With HSEsol, we obtain for Cl<sub>I</sub> (site 1 of 2) in CsCrI<sub>3</sub> (cesium chromium iodide) (space group Pbcn, #60) (1 in 24) a cell spin magnetic moment of 32 μB and a largest local spin magnetic moment μ<sub>spin</sub> of 3.839 μB. Calculations on Sr8Ir4CoPt3 (space group R3m) with SevenNet-l3i5 (machine-learned potential) yield an E<sub>f</sub> of -0.36 eV per atom.